Q: What does PET-MAD-S 1.6 (machine-learned potential) give for In5GaP5Sb (space group Pmm2)?
A: The minimum optical phonon frequency ω_min at the Γ point (imaginary modes negative) is 35.89 1/cm, the mean phonon thermal conductivity κph at a temperature of 300 K is 13.60 W/(m K) and the average κL at 300 K (isotopically pure) is 13.73 W/(m K).

Task: estimate the HSE06+D3 result for BiTeF (space group P3m1) (-0.8% uniaxial deformation along [11-20]).
Answer: minimum optical phonon frequency ω_min at the Γ point (imaginary modes negative) 78.65 1/cm